Computed values

- MgZnSi2N4 in Pc: DFT-PBE (remark: doubtful: it includes the strain energy of another functional's geometry) mixing energy relative to ZnSiN2 and MgSiN2 in the Pna21 structure -4.235 meV per atom
- MgZn3Si4N8 in P1: B3LYP (remark: doubtful: it includes the strain energy of another functional's geometry) mixing energy relative to ZnSiN2 and MgSiN2 in the Pna21 structure -2.764 meV per atom